We ran B3LYP on orthorhombic SiS2 (Ibam) and found that its calculated widest band gap in the vicinity of the Fermi level is 4.210 eV and its calculated gap between the highest occupied and lowest unoccupied levels is 4.210 eV.
We ran DFT-LDA on Zn2AlNO2 (Cmc21) and found that its calculated widest band gap in the vicinity of the Fermi level is 1.827 eV and its calculated gap between the highest occupied and lowest unoccupied levels is 1.827 eV.
Experimentally, Sb2S3 (Pnma) has a band gap of 1.62 eV. We ran DD-RSH-CAM on orthorhombic Sb₂S₃ and found that its calculated widest band gap in the vicinity of the Fermi level is 1.832 eV and its calculated gap between the highest occupied and lowest unoccupied levels is 1.832 eV.
When BaWO₄ (barium tungsten oxide) (C2/c) is calculated with MS0, the calculated widest band gap in the vicinity of the Fermi level is 5.182 eV and the calculated gap between the highest occupied and lowest unoccupied levels is 5.182 eV.